Simulation summary

Formula	Case	Method	Remark	S absorption energy relative to H2S(g) − H2(g) (negative if exothermic) [eV]	Energy relative to the adsorbed state S* [eV]
interstitial S in the subsurface of Sc-terminated ScSi(010)	axes c < a < b, 1.7 S atoms/nm², most stable site 2.15 to 4.3 Å deep	BEEF-vdW on rescaled rev-vdW-DF2 geometries	the same calculation in rev-vdW-DF2 missed its lab check on pure metals; metastable, as a structure with a displaced host atom lies over 1 eV lower	0.67	2.82